Calculated properties

low quartz (silica), V_Si defect, charge -1, spin 1/2, about C1 symmetry, nucleus: O with 1 O at 1.44 Å and 1 Si at 1.64 Å, 2.62 Å from the atom with the most spin / HSE06 (remark: this charge is never the stable one) / a_iso(¹⁷O): -19.5 MHz / uniaxial hyperfine constant b of the oxygen-17 nucleus (A∥ = a + 2b): -8.32 MHz / ¹⁷O quadrupolar coupling constant CQ: -15.9 MHz / nuclear quadrupole coupling asymmetry η: 0.32 / site spin magnetisation (Voronoi-cell integration): 0.044 electrons / integrated s spin density inside the atomic PAW sphere: 0.003 electrons